DFT results

With HSE06+BSE, we obtain for Ba2MgUO6 (space group Fm-3m) (+3% biaxial strain in the (111) plane) (remark: doubtful) a binding energy of the lowest direct exciton of 1.630 eV. With r2SCAN, we obtain for Pt8Cu3AgGa4 (space group Immm) a density of states within about 0.4 eV of the Fermi level of 0.249 states/eV per atom. With HSE06, we obtain for BaInVF6 (space group P312) a density of 3.780 g/cm³, a mean distance to the nearest neighbour of 2.125 Å, a lattice constant a of 6.225 Å, a lattice constant c of 5.460 Å and a mean distance from the Ba site to its 6 nearest neighbours of 2.571 Å. With r2SCAN, we obtain for Mo2V2C3 (space group R3m) (at 4 GPa) a change in volume of -1.321 %. Calculations on MnNi6In (space group P4/mmm) (on the lattice of MnPd6In) with MS2 yield a density of states within about 0.2 eV of the Fermi level of 0.577 states/eV per atom, a spin polarisation near the Fermi level of -37.33 % and a largest spin moment on one atom of 3.890 μB. Calculations on Pb2Mg2SSe3 (space group P4mm) with PBEsol yield a hole mass (harmonic mean over directions) of 0.330 m_e. Calculations on IrNi5 (space group P-62m) (at 16 GPa) with vdW-DF-cx yield a magnetic moment of 0.51 μB per atom. Calculations on Nb3Ir (space group Pm-3n) (+2.4% biaxial strain in the (111) plane, other dimensions held) with PBEsol yield a density of states within about 0.2 eV of the Fermi level of 0.689 states/eV per atom, an energy relative to the unstrained cell of 29.47 meV/atom and a mean in-plane stress, positive in tension of 11.38 GPa. With PBEsol, we obtain for Mn2Ga3 (space group P-3m1) (-2.4% biaxial strain in the (0001) plane) a theoretical band gap of 0.00 eV. Calculations on Ta4Rh (space group I4/m) (-1.5% biaxial strain in the (001) plane) with PBEsol yield a volume of 16.6 Å³ per atom. With EAM (force field), we obtain for Co2PdNi9 (space group P4/mmm) a volume of 11.3 Å³ per atom. With PBEsol, we obtain for Fe6PtPdNi2 (space group P4mm) (-3% biaxial strain in the (001) plane) a volume of 12.0 Å³ per atom. Calculations on Pd3Ni7 (space group C2/m) with PET-OMat-S (machine-learned potential) yield a bulk modulus of 189 GPa. Calculations on Ta3TiC2Pb2 (space group P3m1) with r2SCAN yield a volume of 16.2 Å³ per atom. Calculations on Ag2ZnSiO4 (space group I-4) with BEEF-vdW yield an electron effective mass of 0.31 electron masses. With HSE06, we obtain for rhombohedral BiFeO3 (space group R3c) (+3.6% shear strain between [0001] and [11-20]) (remark: doubtful) a hole mass (harmonic mean over directions) of 1.635 m_e. With SCAN+rVV10, we obtain for Ti2PtNiSi2 (space group R3m) (+2.4% uniaxial strain along [11-20]) an energy relative to the unstrained cell of 6.642 meV/atom and a uniaxial stress, positive in tension of 5.719 GPa. Calculations on C8H10N14O4 (space group P-1) with r2SCAN+D3(BJ) (remark: doubtful) yield an electron effective mass of 4.37 electron masses. Calculations on Zr2Ni7 (space group C2/m) with r2SCAN yield a density of states within about 0.2 eV of the Fermi level of 0.803 states/eV per atom. Calculations on CaIn2Te4 (space group I422) with r2SCAN yield a theoretical band gap of 1.04 eV. With r2SCAN+D3(BJ), we obtain for C28H22O2S4 (space group P2_1/c) (at 3 GPa) a longest distance from C to its first shell of neighbours of 1.434 Å and a change in volume of -13.57 %. With SevenNet-l3i5 (machine-learned potential), we obtain for MgAl2HfO6 (space group R3) a formation energy of -3.06 eV per atom. Calculations on PtAu5 (space group P-62m) (-2% uniaxial strain along [1-100]) with EAM (force field) yield an energy relative to the unstrained cell of 2.191 meV/atom and a uniaxial stress, positive in tension of -2.369 GPa. With LDA, we obtain for KMg3CdP3 (space group Pmm2) (remark: doubtful: it includes the strain energy of another functional's geometry) a formation energy of -0.54 eV per atom. With rVV10, we obtain for TiRh2Al (space group Fm-3m) a formation energy of -0.95 eV per atom. Calculations on CuAl2S3I (space group Cm) with PET-OMat-S (machine-learned potential) yield a volume of 22.7 Å³ per atom. Calculations on Gd2Pt5Si2 (space group P4/mmm) with SevenNet-0 (machine-learned potential) yield a bulk modulus of 162 GPa. Calculations on Tl2MoBr5I (space group I4mm) with LDA yield a magnetic moment of 0.22 μB per atom. With r2SCAN, we obtain for ZrV3Co4Ge4 (space group Pm) (on the lattice of V3WCo4Ge4) a density of states within about 0.4 eV of the Fermi level of 0.730 states/eV per atom. With LDA, we obtain for LaInWO6 (space group P312) (remark: doubtful: it includes the strain energy of another functional's geometry) a formation energy of -2.69 eV per atom. With r2SCAN+rVV10, we obtain for Ca2ReO4 (space group I4/mmm) (remark: doubtful: it includes the strain energy of another functional's geometry) a formation energy of -2.49 eV per atom. With HSE06, we obtain for rock-salt neptunium monophosphide a density of states within about 0.2 eV of the Fermi level of 0.609 states/eV per atom, a spin polarisation near the Fermi level of 61.73 % and a largest spin moment on one atom of 3.286 μB. Experiment gives it an ordered moment of 2.3 μB (NaCl type, for Np, larger of two moments in 3+3- structure).